Simulation summary

Formula; Theory; Remark; ΔE_r (each adsorbed species calculated separately) [eV]
bond-breaking step that turns adsorbed Ti(NH₃)I₃ into adsorbed Ti(NH₃)I₂ plus iodine adatom on N/Ti-terminated TiN(100); r²SCAN+rVV10//rev-vdW-DF2; this method puts whole depositions too far uphill; 0.63
dissociation of adsorbed CH₃C(C)C(C)CH₃ into adsorbed CH₃C(C)C(C)CH₂ and H on Ru(0001); optB88-vdW//rev-vdW-DF2; not checked against measurements; 0.01